First-principles data

| compound | space group | theory | result |
|---|---|---|---|
| Ca₂LaNi₆Pt₃ | R3̄m | DFT-r2SCAN | nearest neighbours (Ni–Pt) 2.55 Å; nearest neighbours (Ca–Ni) 2.97 Å; nearest neighbours (La–Pt) 2.97 Å |
| PbGe3S4 | Pm | r2SCAN+rVV10 | nearest neighbours (Ge–S) 2.37 Å; nearest neighbours (Pb–S) 2.75 Å |
| Sr2Pt3In5 | Cmc21 | DFT-r2SCAN | nearest neighbours (Pt–In) 2.74 Å; nearest neighbours (Sr–Pt) 2.97 Å |
| C12H19N3O2 | P-1 | r2SCAN+rVV10 | nearest neighbours (H–N) 1.03 Å; nearest neighbours (C–H) 1.09 Å; nearest neighbours (C–O) 1.22 Å; nearest neighbours (C–N) 1.28 Å |